Calculated properties

compound & symmetry & theory & remark & ω$_{max}$(Γ) [cm^-1] \\
\hline
TiTaAl$_{4}$ & #63 & MACE-MPA-0 (machine-learned potential) & without LO-TO splitting & 341 \\
Ti$_{2}$Pt$_{2}$InBi & #122 & MACE-MPA-0+D3(BJ) (machine-learned potential) & without LO-TO splitting & 224 \\
Cd$_{4}$HgS$_{4}$Se & #8 & PET-MAD-S 1.6+D3(BJ) (machine-learned potential) & without LO-TO splitting & 292 \\
In$_{3}$Ga$_{2}$P$_{3}$Sb$_{2}$ & #8 & PET-OMat-S (machine-learned potential) & without LO-TO splitting & 321 \\